DFT results

| compound | symmetry | case | theory | remark | result |
|---|---|---|---|---|---|
| SbS2 | - | Bi-on-S substitution (next to 1 Sb) in a sheet, site fraction 1/20 | BLYP+D3 | - | net spin moment of the cell 1 μB; largest spin moment on one atom 0.224 μB |
| magnesium acetylide | P42/mnm | Pb-on-Mg substitution, site fraction 1/16 | PBEsol | doubtful | calculated widest gap near the Fermi level 1.292 eV |
| Sr5Ga2Bi | Fmmm | Zn substituting for Ga, 1 in 8 | rev-vdW-DF2 | doubtful: it includes the strain energy of another functional's geometry | substitution energy 0.54 eV |
| AuAsTe | C2/m | - | r²SCAN | - | calculated band gap 0.00 eV |
| Nb4BaO6 | P4/mmm | Ca-on-Ba substitution, site fraction 1/4 | r²SCAN | - | substitution energy 1.00 eV |
| SrAg5 | F-43m | Y substituting for Sr, 1 in 4 | PBEsol | - | density of states within about 0.4 eV of the Fermi level 0.440 states/eV per atom |
| PbNbF6 | Fm-3m | (110) surface, 9.4 Å film | optPBE-vdW | doubtful: it includes the strain energy of another functional's geometry | surface energy 0.29 J/m² |
| Sn2Ge7C3 | Cm | neutral Ge vacancy (site 2 of 7), 48-atom cell, from the pure elements | r2SCAN+SOC | doubtful: it includes the strain energy of another functional's geometry | formation energy 2.16 eV |
| Zn4CdS2Se3 | Imm2 | (100)-oriented surface, slab thickness = 3.9 Å | HSE06 | - | surface energy 0.29 J/m² |
| AgZr5 | P4/mmm | (101)-oriented surface, slab thickness = 6.1 Å | PBEsol | - | density of states within about 0.2 eV of the Fermi level 1.545 states/eV per atom |
| Zn2Au2Ti | Cmcm | (010)-oriented surface, slab thickness = 8.6 Å | r²SCAN | - | density of states within about 0.2 eV of the Fermi level 0.641 states/eV per atom |
| BiAg2SbSe4 | Imma | (110)-oriented surface, slab thickness = 14.3 Å | HSE12s | - | ionization potential 4.59 eV |